Computed values

We ran r²SCAN on the (100) surface of Ca4PSbO in I4mm (11.3 Å film) and found that its work function is 3.1 eV. When hexagonal BiNa$_3$(0001) in #194 (14.0 Å film) is calculated with r²SCAN, the work function is 3.9 eV. We ran PBE+D3(BJ) on a free-standing 2D crystal of ZrHfS$_3$Te in #8 (2 layers) (remark: doubtful) and found that its work function is 5.0 eV. As measured, NbN (phase not stated) has a work function of 3.92 eV. When WC-type NbN(11$\bar{2}$0) (7.3 Å film) is calculated with DFT-LDA, the work function is 4.3 eV. When AlTi(11$\bar{2}$0) in #187 (8.5 Å film) is calculated with GGA-PBE, the work function is 3.4 eV. We ran HSE on SnPb$_4$Se$_5$(100) in #139 (6.4 Å film) and found that its work function is 3.9 eV. We ran GGA-PBEsol on In$_2$PAs(11$\bar{2}$0) in #166 (7.8 Å film) and found that its work function is 4.8 eV. We ran GGA-PBEsol on SnGeSb$_2$Te$_5$(010) in #8 (9.2 Å film) and found that its work function is 4.6 eV.